Formula & Case & Functional & Remark & Free-surface segregation energy from a substitutional site in bulk Cu (negative if bound) (solute left where the cleavage finds it) [eV] \\
\hline
silver solute at the Σ7 CSL symmetric tilt boundary (321)[-111] in fcc copper & A = 0.96 nm² per solute & r²SCAN & not checked against measurements & -0.58 \\